Calculated properties

otherwise clean GaN(11-20), reaction H2O(g) + H* → OH* + H2(g) (exchange with a surface group; the molecule's H atom bonds to the surface group's H atom, and the rest of the molecule stays on the surface) at a surface Ga atom, computational cell spanning 1.14 nm^2
functional: r2SCAN+rVV10
remark: charges from the smooth valence density
Bader charge QB (reacting Ga, TS): 1.55 e
Bader charge QB (reacting O, TS): -1.23 e